The O atom (of those within 4 Å) whose 1s level changes most at interstitial H (charge -1) in non-crystalline InGaZnO4 formed by cooling at 3 kelvin per picosecond was studied in r²SCAN ΔSCF (remark: not checked against measurements; a learned potential made the glass; most sites include a lasting rearrangement of the glass; most sites probably have a lower form), where its 1-standard-deviation spread of the O 1s XPS chemical shift over 28 sites equals 0.40 eV.